Simulation summary

- tetragonal ordered PbSe₀.₈Te₀.₂ (I4/mmm, tetragonal): r2SCAN volume 31 Å^3/atom